Formula & Space group & Case & Functional & Remark & Result \\
\hline
ordered AgCNTe0.75S0.25 & #6 & +1.5% biaxial strain in the (001) plane & evGW0@r2SCAN & - & calculated smallest direct gap 3.053 eV; median energy of the optical transitions 6.875 eV \\
C22H14N2 & P21/c & at 6 GPa & non-SCC DFTB+LJ (tight binding) & - & calculated smallest direct gap 2.360 eV \\
C7H7ClO4 & P-1 & - & DD-PBE0 & - & calculated smallest direct gap 5.612 eV \\
RbAuF6 & #148 & +0.5% biaxial strain in the (0001) plane & HSE06 hybrid DFT & - & calculated smallest direct gap 4.565 eV \\
orthorhombic CaZrO3 & Pnma & - & HSE06 hybrid DFT & - & calculated smallest direct gap 5.588 eV; median energy of the optical transitions 9.960 eV \\
ScZn3AlO6 & #160 & -2.25% biaxial strain in the (11-20) plane & HSE06 hybrid DFT & - & calculated smallest direct gap 3.908 eV; energy relative to the unstrained cell 10.05 meV/atom; mean in-plane stress, positive in tension -6.082 GPa \\
C5H10N2O5 & #15 & - & evGW0@r2SCAN & - & calculated smallest direct gap 8.746 eV \\
ordered In0.5Al0.5Sb0.25As0.75 & #156 & - & vdW-DF-C09 & doubtful: the gap is so narrow that the bands may be crossed or inverted & calculated smallest direct gap 0.100 eV \\